Simulation summary

| Compound | Symmetry | Theory | Result |
|---|---|---|---|
| IrCo | I4_1/amd, tetragonal | DFT (r2SCAN) | mean Bader basin volume (Co) 9.7 Å³; mean Bader basin volume (Ir) 15.6 Å³ |
| Sc5S2 | C2/c | DFT (r2SCAN) | mean Bader basin volume (Sc) 17.0 Å³; mean Bader basin volume (S) 26.1 Å³ |
| SbPF6 | Pm, monoclinic | r2SCAN+rVV10 | mean Bader basin volume (Sb) 19.4 Å³; mean Bader basin volume (P) 13.6 Å³; mean Bader basin volume (F) 15.8 Å³ |
| BaFe2CmO5 | P4/mmm, tetragonal | r2SCAN+U | mean Bader basin volume (Ba) 21.8 Å³; mean Bader basin volume (Fe) 9.4 Å³; mean Bader basin volume (Cm) 16.1 Å³; mean Bader basin volume (O) 12.4 Å³ |
| PtNb14Ti | Cmmm, orthorhombic | DFT (r2SCAN) | mean Bader basin volume (Ti) 11.8 Å³; mean Bader basin volume (Nb) 17.7 Å³; mean Bader basin volume (Pt) 23.9 Å³ |
| Ca2Rb3Br3Cl4 | Immm, orthorhombic | r2SCAN+rVV10 | mean Bader basin volume (Rb) 31.1 Å³; mean Bader basin volume (Ca) 12.7 Å³; mean Bader basin volume (Br) 40.8 Å³; mean Bader basin volume (Cl) 38.2 Å³ |
| Tc2HgSrO8 | P-3m1, trigonal | r2SCAN+rVV10 | mean Bader basin volume (Sr) 17.3 Å³; mean Bader basin volume (Hg) 37.5 Å³; mean Bader basin volume (Tc) 11.6 Å³; mean Bader basin volume (O) 19.8 Å³ |
| TaInSrO5 | C2/c, monoclinic | DFT (r2SCAN) | mean Bader basin volume (Sr) 17.8 Å³; mean Bader basin volume (In) 14.8 Å³; mean Bader basin volume (Ta) 9.0 Å³; mean Bader basin volume (O) 15.6 Å³ |
| Ag2Ba3 | I4/mmm, tetragonal | r2SCAN+rVV10 | mean Bader basin volume (Ba) 37.4 Å³; mean Bader basin volume (Ag) 40.4 Å³ |
| hexagonal perovskite Ir2MgBa3O9 | - | DFT (r2SCAN) | mean Bader basin volume (Ba) 21.6 Å³; mean Bader basin volume (Mg) 4.6 Å³; mean Bader basin volume (Ir) 10.9 Å³; mean Bader basin volume (O) 12.5 Å³ |
| InZnY | P6_3mc, hexagonal | DFT (r2SCAN) | mean Bader basin volume (Y) 17.2 Å³; mean Bader basin volume (Zn) 21.5 Å³; mean Bader basin volume (In) 29.1 Å³ |
| Bi2FeZr5 | Pbam, orthorhombic | DFT (r2SCAN) | mean Bader basin volume (Zr) 18.1 Å³; mean Bader basin volume (Fe) 24.0 Å³; mean Bader basin volume (Bi) 33.2 Å³ |
| MgCaSi | Pnma, orthorhombic | DFT (r2SCAN) | mean Bader basin volume (Ca) 15.0 Å³; mean Bader basin volume (Mg) 7.5 Å³; mean Bader basin volume (Si) 45.9 Å³ |
| CdTlRb2Br6 | P2_1/c, monoclinic | r2SCAN+rVV10 | mean Bader basin volume (Rb) 29.4 Å³; mean Bader basin volume (Tl) 23.8 Å³; mean Bader basin volume (Cd) 16.9 Å³; mean Bader basin volume (Br) 39.3 Å³ |
| NiAuZn | P21/m | DFT (r2SCAN) | mean Bader basin volume (Ni) 11.3 Å³; mean Bader basin volume (Au) 18.9 Å³; mean Bader basin volume (Zn) 11.3 Å³ |
| Mg2GaAs | R-3m | DFT (r2SCAN) | mean Bader basin volume (Mg) 6.9 Å³; mean Bader basin volume (Ga) 29.0 Å³; mean Bader basin volume (As) 43.3 Å³ |
| Na2GeS3 | P2_1/c, monoclinic | DFT (r2SCAN) | mean Bader basin volume (Na) 10.2 Å³; mean Bader basin volume (Ge) 12.8 Å³; mean Bader basin volume (S) 35.9 Å³ |
| Rh6YSrB4 | Pmmm, orthorhombic | DFT (r2SCAN) | mean Bader basin volume (Sr) 15.7 Å³; mean Bader basin volume (Y) 14.2 Å³; mean Bader basin volume (Rh) 16.4 Å³; mean Bader basin volume (B) 7.8 Å³ |
| CrNbF6 | I4/mmm | r2SCAN+U | mean Bader basin volume (Cr) 10.7 Å³; mean Bader basin volume (Nb) 10.5 Å³; mean Bader basin volume (F) 16.4 Å³ |
| C19H10AuClF4NPS | P-1, triclinic | r2SCAN+rVV10 | mean Bader basin volume (Cl) 33.6 Å³; mean Bader basin volume (F) 15.6 Å³ |
| CdYbRb2As2 | P-4m2, tetragonal | r2SCAN+rVV10 | mean Bader basin volume (Rb) 30.6 Å³; mean Bader basin volume (Yb) 18.0 Å³; mean Bader basin volume (Cd) 23.9 Å³; mean Bader basin volume (As) 40.1 Å³ |
| ThPdAl | P-62m | DFT (r2SCAN) | mean Bader basin volume (Th) 23.0 Å³; mean Bader basin volume (Pd) 26.1 Å³; mean Bader basin volume (Al) 15.1 Å³ |
| Ag3PdBa2Sb4 | P-4m2, tetragonal | r2SCAN+rVV10 | mean Bader basin volume (Ba) 27.3 Å³; mean Bader basin volume (Pd) 22.8 Å³; mean Bader basin volume (Ag) 22.2 Å³; mean Bader basin volume (Sb) 29.4 Å³ |
| K6PaO6 | R-3 | DFT (r2SCAN) | mean Bader basin volume (K) 20.2 Å³; mean Bader basin volume (Pa) 15.8 Å³; mean Bader basin volume (O) 18.0 Å³ |